DFT results

transition-state theory on r2SCAN+rVV10 run on pristine Cu(111), reaction Ru(EtCp)2 → C14H17Ru* + H* (by C-H scission; Ru(EtCp)2 = bis(ethylcyclopentadienyl)ruthenium) at a full inhibitor layer of butylphosphonic acid (bound by BuPO3H2 → PC4H10O3* + ½ H2; 5.4 per nm²), less one molecule per cell,, lateral cell area 1.48 nm², under 10 Pa of gas (remark: not checked against measurements; an unconfirmed saddle; assumes that the H is carried off; the inhibitors move aside, over an unknown barrier; the reference layer relaxed to a lower form; with estimated vibrations) finished: log10 of the net rate per site in s⁻¹, ignoring competing reactions (150 °C) = -24.6, log10 of the net rate per site in s⁻¹, ignoring competing reactions (250 °C) = -20.0, log10 of the net rate per site in s⁻¹, ignoring competing reactions (350 °C) = -16.9